Calculated properties

formula & space group & system & functional & remark & result \\
\hline
solid Ru(C5Me5)2 & - & molecular crystal, space group Cmce, 2 formula units per primitive cell, hypothetical packing copied from the Fe analogue & rev-vdW-DF2 & this method missed its lab check on differences between like compounds; melting and decomposition are ignored; this method overstates metal-organics' vapor pressures, on average over tenfold; this functional's sublimation energies depend on the pseudopotentials & log10 vapour pressure (Pa) at 25 °C -2.3; log10 vapour pressure (Pa) at 75 °C 0.3; log10 vapour pressure (Pa) at 125 °C 2.3; log10 vapour pressure (Pa) at 175 °C 3.8; solid–vapour equilibrium temperature at 1 Torr 394 K \\
SiFI3 adsorbed on Ni-terminated δ-Ni2Si(100) (axes b < a < c) & - & - & r2SCAN+rVV10//rev-vdW-DF2 & the same calculation in rev-vdW-DF2 missed its lab check & E_ads (negative if bound) -1.97 eV; E_form using HF, SiH4, HI and H2 gases as references -5.29 eV \\
Mg + Rh system (two neutral atoms in free space) & - & lowest potential curve found, separated-atom asymptote set to zero & scalar-relativistic CCSD(T) & not checked against measurements & interaction potential at an internuclear distance of 1.1 Å 56.88 eV; interaction potential at an internuclear distance of 1.2 Å 35.85 eV; interaction potential at an internuclear distance of 1.3 Å 22.57 eV; interaction potential at an internuclear distance of 1.4 Å 14.27 eV; interaction potential at an internuclear distance of 1.5 Å 9.032 eV; interaction potential at an internuclear distance of 1.6 Å 5.371 eV \\
amorphous InGaZnO4 with a low mass density of 5.53 g cm⁻³ & - & O atom (bonded to 1 In and 2 Ga; 2.75 Å from the defect) at an O vacancy holding one H (charge -1; as H on metal; the missing O was bonded to 2 In and 1 Ga; nearest metals In at 1.9 Å, Ga at 1.9 Å, In at 2.1 Å, Zn at 3.9 Å and Zn at 3.9 Å) & HSE06 on r2SCAN geometries & such values missed their lab check; a learned potential made the glass; metals trap two of the electrons, and in HSE06 such forms are almost never as stable as charge +1 & ¹⁷O quadrupole coupling C_Q (eQV_zz/h) 4.57 MHz \\
Nb segregated at the Σ5 (210)[001] symmetric tilt grain boundary in bcc Mo & - & segregation site: most compressed Mo, boundary area per solute atom = 0.89 nm² & r2SCAN & this method missed its lab check & solute segregation energy, referenced to a substitutional site in bulk Mo (negative values favour segregation) 0.15 eV \\
the reaction SiF2* → SiF* + F* on Si-terminated C54-TiSi2(111) & - & - & rev-vdW-DF2 & the surface itself rearranges & breaking Si-F bond distance at the TS 2.24 Å; magnitude of the imaginary vibrational wavenumber at the saddle point, slab kept rigid 167 cm^-1; net Bader charge of the adsorbate at the transition state -0.79 e; ZPE correction to the forward barrier -0.03 eV \\
bare Rh(111) & - & Mo atom (in MoO2; bonded to 2 O, and to 3 Rh of the surface) of the adsorbed product of the step MoO2Cl* → MoO2* + Cl* (earlier: MoO2Cl2 dissociates at its bond to Cl), coverage 1.01 per nm² & RPBE ΔSCF on r2SCAN+rVV10 geometries & not checked against measurements; the product may have lower forms; less sure for a transition metal in a compound & vacuum-referenced Mo 3d5/2 binding-energy shift (work function of the adsorbate-free surface added) vs. gas-phase MoO2Cl2 (Mo bonded to 2 O and 2 Cl) -5.41 eV \\
(2×1) Si(100) with H on every dimer atom, one each & - & etch step (*Si)2(*SiH)SiF + HCl(g) → (*Si)(*SiH)SiClF + *SiH (HCl breaking the Si-Si back bond), 1.18 nm² surface cell & transition-state theory on ωB97M-V//r2SCAN+rVV10 & r2SCAN+rVV10 missed its lab check on barriers & log10 of the rate in s⁻¹ at which a free site reacts over the barrier with the gas at 1 Torr, 25 °C -17.5; log10 of the rate in s⁻¹ at which a free site reacts over the barrier with the gas at 1 Torr, 250 °C -8.7; log10 of the rate in s⁻¹ at which a free site reacts over the barrier with the gas at 1 Torr, 600 °C -3.8; log10 of the first-order rate constant in s⁻¹ for reaction of the adsorbed reactant at 25 °C -12.4; log10 of the first-order rate constant in s⁻¹ for reaction of the adsorbed reactant at 250 °C -1.8; log10 of the first-order rate constant in s⁻¹ for reaction of the adsorbed reactant at 600 °C 3.9 \\
CoSi & No. 198 & Si self-interstitial & RPBE + transition-state theory with r2SCAN vibrations & the same calculation in r2SCAN missed its lab check on diffusion in compounds; its lowest form is Si on Co's site plus Co interstitial & log₁₀ of the defect's own diffusivity (cm²/s, not multiplied by defect concentration) at 300 °C -6.9 \\
reaction RuCp2* → Ru(Cp)* + (Cp)* on Ru(0001) precovered with 7.5 NH per nm² & - & surface cell area 1.59 nm² & rev-vdW-DF2 & this method missed its lab check on clean surfaces' barriers; the barrier may be too high, as the path starts above the reactants' lowest state; DFT didn't follow the whole path; it binds differently on the clean surface; the clean surface's value is doubtful & transition-state energy relative to that on the clean surface, both referenced to the gas phase 1.04 eV \\
N solute atom at a CSL interface of Mo(110) and Ru(0001) & - & solute coverage 1 atom per 1.05 nm², 15:16 coincidence cell, 24.7° rotation, Ru strained 3% and 0.9% & RPBE & not checked against measurements; an idealized interface, with no sites tried inside the Ru & lowest segregation energy, referenced to an interstitial site in bulk Mo (negative values favour segregation) -0.76 eV \\
amorphous In-Ga-Zn-O (In:Ga:Zn = 1:3:2) & - & O atom (neighbours Ga at 1.83 Å (which has 4 O), Zn at 1.92 Å (4 O), Zn at 1.92 Å (4 O); 3.5 Å from the defect) at an O vacancy (charge 0; the missing O was bonded to 2 In and 1 Ga; nearest metals Ga at 1.6 Å, In at 1.7 Å, In at 2.2 Å, Zn at 2.7 Å and Ga at 2.7 Å) & HSE06 ΔSCF on r2SCAN geometries & not checked against measurements; a learned potential made the glass & O 1s binding energy relative to the average for oxygen in the defect-free film -0.35 eV \\